Computed values

YMg2Cu9 in #194, r2SCAN structure / r2SCAN + spin-orbit coupling + Boltzmann transport with a constant mean free path (remark: not checked against measurements) / [ρ(B) − ρ(0)]/ρ(0) (orbital, B ⊥ J, mean of three axes, Bλ = 100 T nm) 11 % / [ρ(B) − ρ(0)]/ρ(0) (orbital, B ⊥ J, mean of three axes, Bλ = 1000 T nm) 180 % / longitudinal orbital MR ratio [ρ(B) − ρ(0)]/ρ(0) at Bℓ = 100 T nm, three-axis mean 5.1 % / longitudinal orbital MR ratio [ρ(B) − ρ(0)]/ρ(0) at Bℓ = 1000 T nm, three-axis mean 51 %